{"formula": "NiRhF7", "sg": "C2221", "xc": "r2SCAN+U", "enthalpy of formation [eV/atom]": -1.79}